Calculated properties

r2SCAN+rVV10 predicts that a top Zr atom (originally bonded to 6 O) carrying 4 SCH3 (the surface has 4 H on its O atoms) on bare m-ZrO2(-111) surface (1.33 nm² cell) (remark: a state may be metastable) has a Bader charge of the Zr atom of 2.33 e, a total Bader charge of the ligands of -2.32 e, an outward displacement of the Zr atom of 1.83 Å, a length of the Zr atom's shortest bond to the surface of 2.01 Å and a number of the Zr atom's remaining bonds to the surface of 2.
r2SCAN+rVV10 gives the added Zr atom (originally bonded to 6 F) carrying 3 OH (the surface has 3 F fewer) on (100) surface of β-ZrF4 with one ZrF4 unit added (1.54 nm² cell) a Bader charge of the Zr atom of 2.81 e, a total Bader charge of the ligands of -1.89 e, an outward displacement of the Zr atom of -0.35 Å, a length of the Zr atom's shortest bond to the surface of 2.01 Å and a number of the Zr atom's remaining bonds to the surface of 3.